DFT results

Q: What does r2SCAN+rVV10 give for CuCdGaS₃ [Cm]?
A: The ΔE_f is -0.71 eV per atom.